Calculated properties

With r²SCAN+rVV10, we obtain for Sn6AsP5 (Cm) an average electron effective mass of 0.11 mₑ.
Calculations on ordered In0.375Ga0.625N (P3m1) with DFT-LDA yield an average electron effective mass of 0.08 mₑ.